- α-cristobalite SiO2(101) with 4.9 NH2 per nm², C atom (in C6H18N3Sn; bonded to 3 H and N; one of 6 alike) of the adsorbed product of the step N-H* + Sn(NMe2)4 → N-Sn(NMe2)3* + HNMe2, coverage 0.61 per nm²: HSE06 ΔSCF on r2SCAN+rVV10 geometries (remark: its lab check passed, but had no case like this; one of several forms of this termination; the surface is metastable, as it has a lower form; the product may have lower forms) C 1s BE (vs. E_vac of the adsorbate-free surface, one-point calibration to experiment) 290.19 eV